First-principles data

TaNb2In (P4/mmm) by DFT-r2SCAN → interband imaginary permittivity ε″ at 0.5 eV 41, interband imaginary permittivity ε″ at 0.75 eV 34, interband imaginary permittivity ε″ at 1 eV 34, interband imaginary permittivity ε″ at 1.25 eV 38, interband imaginary permittivity ε″ at 1.5 eV 36, interband imaginary permittivity ε″ at 2 eV 25
HfPdAgIn (F-43m) by DFT-r2SCAN → interband imaginary permittivity ε″ at 3 eV 11, interband imaginary permittivity ε″ at 5 eV 11
La6SnP2Te3 (C2/m) by r²SCAN+rVV10 → interband imaginary permittivity ε″ at 0.5 eV 9.3, interband imaginary permittivity ε″ at 0.75 eV 5.6, interband imaginary permittivity ε″ at 1 eV 5.9, interband imaginary permittivity ε″ at 1.25 eV 6.6, interband imaginary permittivity ε″ at 1.5 eV 6.4, interband imaginary permittivity ε″ at 2 eV 4.4
Cu6GaSn (P-6m2) by DFT-r2SCAN → interband imaginary permittivity ε″ at 3 eV 13, interband imaginary permittivity ε″ at 5 eV 7.0
SrNiPdZn (R3m) by DFT-r2SCAN → interband imaginary permittivity ε″ at 0.5 eV 58, interband imaginary permittivity ε″ at 0.75 eV 14, interband imaginary permittivity ε″ at 1 eV 14, interband imaginary permittivity ε″ at 1.25 eV 13, interband imaginary permittivity ε″ at 1.5 eV 14, interband imaginary permittivity ε″ at 2 eV 13
ordered Ga0.25Al0.75 (I4/mmm) by DFT-r2SCAN → interband imaginary permittivity ε″ at 3 eV 6.1, interband imaginary permittivity ε″ at 5 eV 1.2
HfTi5C3 (C2/m) by DFT-r2SCAN → interband imaginary permittivity ε″ at 3 eV 12, interband imaginary permittivity ε″ at 5 eV 9.5
rock-salt EuTe (Fm-3m) by r²SCAN+rVV10 → interband imaginary permittivity ε″ at 3 eV 4.3, interband imaginary permittivity ε″ at 5 eV 7.2